Computed values

* orthorhombic ZnSiN2 [Pna2_1], missing N atom, site 4a at 0.11 0.15 0.41: r2SCAN with HSE06 band edges (remark: further charges may be stable) ε(+3/+1) − Ev 0.90 eV, Ec − ε(+3/+1) 3.95 eV, ε(+1/0) − Ev 3.62 eV, donor ionization energy (+1/0) 1.24 eV, acceptor ionization energy (0/-1) 3.96 eV, Ec − ε(0/-1) 0.89 eV
* Ag2Al2Se3S [C2], Se on Al's site: r2SCAN with HSE06 band edges ε(+1/0) − Ev 0.80 eV, donor ionization energy (+1/0) 1.70 eV, acceptor ionization energy (0/-1) 1.28 eV, Ec − ε(0/-1) 1.22 eV, ε(-1/-2) − Ev 2.28 eV, Ec − ε(-1/-2) 0.22 eV
* Cu2ZnSnSeS3 [P1], Al atom occupying a Zn lattice site: DD-RSH-CAM ε(+1/0) − Ev 1.53 eV, donor ionization energy (+1/0) 0.01 eV
* Mg2In2Se5 [P-3m1], In antisite on the Se site, site 2d at 1/3 2/3 0.4: DD-RSH-CAM (remark: further charges may be stable) ε(+1/0) − Ev 1.27 eV, donor ionization energy (+1/0) 0.61 eV, acceptor ionization energy (0/-1) 1.34 eV, Ec − ε(0/-1) 0.53 eV
* BiMg2O2(PO4) [Pnma], missing O atom, site 8d at 0.0 0.5 0.83: DD-RSH-CAM (remark: further charges may be stable) ε(+2/0) − Ev 3.67 eV, Ec − ε(+2/0) 2.89 eV
* ScVO4 [Cmcm], Sc antisite on the vanadium site: HSE06 ε(+4/+3) − Ev 0.25 eV, Ec − ε(+4/+3) 4.38 eV
* β-Ga2O3 [C2/m], Li on Ga's site next to S on O's site: HSE06 (remark: Li_Ga–S_O(+6) may not be converged; Li_Ga–S_O(+4) has rearranged away from the named sites) ε(+6/+4) − Ev 0.48 eV, Ec − ε(+6/+4) 3.71 eV
* Ca5Ga2As6 [Pbam], Ge atom occupying an As lattice site, site 4h at 0.02 0.41 0.5: r2SCAN with HSE06 band edges (remark: further charges may be stable) acceptor ionization energy (0/-1) 0.47 eV, Ec − ε(0/-1) 0.24 eV
* B-Ta2O5 [C2/c], Ru in an interstitial position: DD-RSH-CAM (remark: further charges may be stable) ε(+4/+3) − Ev 2.28 eV, Ec − ε(+4/+3) 3.43 eV, ε(+3/+2) − Ev 2.89 eV, Ec − ε(+3/+2) 2.82 eV, ε(+2/+1) − Ev 4.79 eV, Ec − ε(+2/+1) 0.92 eV
* LaV2O6(IO3) [Pbcm], Zr atom occupying a La lattice site: r2SCAN with HSE06 band edges ε(+1/0) − Ev 2.89 eV, donor ionization energy (+1/0) 1.06 eV
* HfZrO4 [Pc], complex formed by a W atom occupying a Hf lattice site and a Si atom occupying a Hf lattice site, an ordered alloy: r2SCAN (remark: some electrons of Si_Hf–W_Hf(-3) may be the host's own) ε(-1/-3) − Ev 4.17 eV
* rock-salt SrS [Fm-3m], Y atom occupying a Sr lattice site: r2SCAN+rVV10 with HSE06 band edges (remark: further charges may be stable) ε(+1/0) − Ev 3.39 eV, donor ionization energy (+1/0) 0.06 eV